Task: estimate the PET-MAD-S 1.6+D3(BJ) (machine-learned potential) result for tetragonal VLaO4.
Answer: average lattice thermal conductivity at 300 K 6.506 W m-1 K-1, κ_L perpendicular to c at 300 K 5.388 W m-1 K-1, phonon thermal conductivity along the c-axis at 300 K 8.741 W m-1 K-1 and Tr(κ_L)/3 at 300 K with zero isotopic mass variance 6.511 W m-1 K-1

Task: estimate the r²SCAN result for NaCl-type BaTe.
Answer: average lattice thermal conductivity at 300 K 8.520 W m-1 K-1 and Tr(κ_L)/3 at 300 K with zero isotopic mass variance 8.822 W m-1 K-1

Q: What does r²SCAN give for tetragonal Zn2CdS3 (space group I-4m2, tetragonal)?
A: The average lattice thermal conductivity at 300 K is 11.63 W m-1 K-1, the κ_L perpendicular to c at 300 K is 12.83 W m-1 K-1 and the Tr(κ_L)/3 at 300 K with zero isotopic mass variance is 12.35 W m-1 K-1.

Task: estimate the r²SCAN result for Cs2ZnO2 (space group I4/mmm).
Answer: average lattice thermal conductivity at 300 K 1.112 W m-1 K-1, κ_L perpendicular to c at 300 K 1.003 W m-1 K-1, phonon thermal conductivity along the c-axis at 300 K 1.331 W m-1 K-1 and Tr(κ_L)/3 at 300 K with zero isotopic mass variance 1.113 W m-1 K-1

Q: What does GGA-PBEsol give for trigonal PbSr2S3 (space group P-3m1, trigonal) (remark: doubtful)?
A: The average lattice thermal conductivity at 300 K is 2.147 W m-1 K-1, the phonon thermal conductivity along the c-axis at 300 K is 1.808 W m-1 K-1 and the Tr(κ_L)/3 at 300 K with zero isotopic mass variance is 2.153 W m-1 K-1.

Q: What does rev-vdW-DF2 give for Hf2ZrS6 (space group P-31m)?
A: The average lattice thermal conductivity at 300 K is 8.446 W m-1 K-1, the κ_L perpendicular to c at 300 K is 11.40 W m-1 K-1, the phonon thermal conductivity along the c-axis at 300 K is 2.537 W m-1 K-1 and the Tr(κ_L)/3 at 300 K with zero isotopic mass variance is 8.500 W m-1 K-1.

Q: What does PET-OMAD-S (machine-learned potential) give for K2Mg2AsP (space group P21/m) (2 + 2 superlattice)?
A: The average lattice thermal conductivity at 300 K is 2.505 W m-1 K-1 and the Tr(κ_L)/3 at 300 K with zero isotopic mass variance is 2.529 W m-1 K-1.

Q: What does PET-OMAD-S (machine-learned potential) give for tetragonal Hg2Cd3S5 (space group I-4m2, tetragonal)?
A: The average lattice thermal conductivity at 300 K is 1.860 W m-1 K-1, the κ_L perpendicular to c at 300 K is 2.158 W m-1 K-1 and the Tr(κ_L)/3 at 300 K with zero isotopic mass variance is 1.881 W m-1 K-1.